Computed values

| formula | symmetry | method | colour CIELAB (L*) | colour CIELAB (a*) | colour CIELAB (b*) | colour CIELAB (C*) |
|---|---|---|---|---|---|---|
| LaGa3Ge | Cmcm, orthorhombic | DFT-r2SCAN | 84 | 1 | 3 | 4 |
| Ca2Ir3Ga | R-3m, rhombohedral | DFT-r2SCAN | 84 | -3 | 2 | 4 |
| Mo2Rh3Pt3 | Pm, monoclinic | DFT-r2SCAN | 85 | 0.00 | -4 | 4 |
| Pd3Ag | Cmmm, orthorhombic | DFT-r2SCAN | 84 | 0.00 | 4 | 4 |
| Pt5Sb2 | Cmcm, orthorhombic | DFT-r2SCAN | 80 | 1 | 3 | 3 |
| MgPd5In2 | I4/mmm | DFT-r2SCAN | 80 | 3 | 7 | 7 |
| ScMoB3 | Cmcm, orthorhombic | DFT-r2SCAN | 77 | 0.00 | 6 | 6 |
| Ti3Ni4Zn2 | P-3m1, trigonal | DFT-r2SCAN | 78 | -1 | -4 | 4 |